Simulation summary

Q: What does r²SCAN give for tetragonal Sn₁₆MnCa₄₇O₁₆ in I4/mmm?
A: The K0 is 61 GPa.

Q: What does r²SCAN give for Cd2SnSiP4 in I-4?
A: The K0 is 73 GPa.

Q: What does r²SCAN give for B2 ZnLa?
A: The K0 is 49 GPa.

Task: estimate the r2SCAN+rVV10 result for Sr8Mn15CdSb16 in Cm.
Answer: K0 46 GPa

Q: What does PBEsol give for rhombohedral Ga₂Ta₅C₃ in R3̄m?
A: The K0 is 231 GPa.

Task: estimate the r²SCAN result for orthorhombic RbGeS₂ in Pnma.
Answer: K0 18 GPa

Q: What does r2SCAN+rVV10 give for Cs2In7Sb in P4mm?
A: The K0 is 31 GPa.

Q: What does r²SCAN give for monoclinic Ba₂SiSe₄ in P2₁/m?
A: The K0 is 28 GPa.

Task: estimate the r²SCAN result for Li2CuP in P63/mmc.
Answer: K0 65 GPa

Task: estimate the r2SCAN+rVV10 result for Ga3AlSb4 in P-43m.
Answer: K0 56 GPa

Task: estimate the r2SCAN+rVV10 result for LaAg4Cd8 in I4/mmm.
Answer: K0 79 GPa

Task: estimate the r²SCAN result for Au5Sn2 in C2/c.
Answer: K0 84 GPa

Q: What does r²SCAN give for orthorhombic InRhLu in Pnma?
A: The K0 is 113 GPa.

Q: What does r²SCAN give for monoclinic Pd₇Mn₃ in C2/m?
A: The K0 is 157 GPa.

Q: What does r²SCAN give for tetragonal In₂Sr₃O₆ in I4/mmm?
A: The K0 is 106 GPa.

Q: What does r2SCAN+rVV10 give for tetragonal CaLi₂GeO₄ in I4̄2m?
A: The K0 is 98 GPa.

Q: What does r²SCAN give for orthorhombic Sn₅Ni₆Sc₃ in Immm?
A: The K0 is 119 GPa.

Task: estimate the r²SCAN result for half-Heusler BiCoHf.
Answer: K0 136 GPa

Q: What does r²SCAN give for hexagonal Ti₁₆SiC₈As₇ in P6̄m2?
A: The K0 is 179 GPa.

Task: estimate the r²SCAN result for tetragonal AgRhZr₄ in P4/mmm.
Answer: K0 122 GPa

Q: What does r2SCAN+rVV10 give for monoclinic Sn₈HfPb₇Te₁₆ in C2/m?
A: The K0 is 45 GPa.

Task: estimate the r2SCAN+rVV10 result for hexagonal CuTlTe in P6̄m2.
Answer: K0 41 GPa

Q: What does r²SCAN give for orthorhombic Al₂PtMg in Cmcm?
A: The K0 is 106 GPa.

Q: What does r²SCAN give for orthorhombic BeY₂CaO₅ in Pna2₁?
A: The K0 is 162 GPa.

Task: estimate the r²SCAN result for Y4Mg3In in R-3m.
Answer: K0 49 GPa

Task: estimate the r²SCAN result for Li4Sn3O8 in R-3m.
Answer: K0 94 GPa

Q: What does r²SCAN give for triclinic V₂MgO₆ in P1̄?
A: The K0 is 90 GPa.

Q: What does r²SCAN give for orthorhombic Mg₂SiO₄ in Cmc2₁?
A: The K0 is 190 GPa.
In experiments on Mg2SiO4 (Pnma), the bulk modulus is 127 GPa.

Q: What does r2SCAN+rVV10 give for orthorhombic ZnLa₃O in Imma?
A: The K0 is 68 GPa.

Task: estimate the r²SCAN result for Hf2Ni7 in C2/m.
Answer: K0 207 GPa

Q: What does r²SCAN give for KNaCdP2O7 in P21/c?
A: The K0 is 25 GPa.

Q: What does r²SCAN give for monoclinic NaK₂BP₂ in C2/m?
A: The K0 is 22 GPa.